Computed values

The reaction Ru(tmm)(CO)3 → Ru(tmm)(CO)2* + CO* (Ru(tmm)(CO)3 = tricarbonyl(trimethylenemethane)ruthenium) at a full inhibitor layer of pyridine (bound by pyridine → pyridine*; 2.5 per nm²) on bare Ru(0001) surface (surface cell area 1.57 nm²) was studied in r2SCAN+rVV10 (remark: the inhibitors move aside, over an unknown barrier), where its reacting Ru-C distance at the transition state (shorter of two) equals 2.49 Å, its reacting Ru-C distance at the transition state (longer of two) equals 3.70 Å and its reacting Ru-Ru distance at the transition state equals 2.71 Å.

Within r2SCAN+rVV10, the reaction Ru(dmbd)(CO)3 → Ru(dmbd)(CO)2* + CO* (Ru(dmbd)(CO)3 = tricarbonyl(2,3-dimethylbutadiene)ruthenium) at a full inhibitor layer of aniline (bound by aniline → C6H6N* + ½ H2; 4.5 per nm²), less one molecule per cell, on clean TiN(100) surface (surface cell area 1.78 nm²) is found to have a reacting Ru-C distance at the transition state of 2.53 Å and a reacting C-Ti distance at the transition state of 2.27 Å.

The reaction Ru(dmbd)(CO)3 → Ru(dmbd)(CO)2* + CO* (Ru(dmbd)(CO)3 = tricarbonyl(2,3-dimethylbutadiene)ruthenium) at a full inhibitor layer of acetic acid (bound by AcOH → C2H3O2* + ½ H2; 6.7 per nm²), less one molecule per cell, on bare Cu(111) (1.48 nm² cell) was studied in r2SCAN+rVV10 (remark: a surface atom is drawn up, over an unknown barrier; an unconfirmed saddle), where its reacting Ru-C distance at the transition state equals 2.65 Å, its reacting Ru-Cu distance at the transition state equals 3.49 Å and its reacting C-Cu distance at the transition state equals 1.77 Å.

The reaction Ru(tmm)(CO)3 → Ru(tmm)(CO)2* + CO* (Ru(tmm)(CO)3 = tricarbonyl(trimethylenemethane)ruthenium) at a full inhibitor layer of 3-hexyne (bound by hexyne → C6H9* + H*; 2.6 per nm²) on bare TiSi₂ (C54) (001) (surface cell area 1.57 nm²) was studied in r2SCAN+rVV10 (remark: an unconfirmed saddle; the slab has a lower form), where its reacting Ru-C distance at the transition state equals 2.02 Å and its reacting C-Ti distance at the transition state equals 2.58 Å.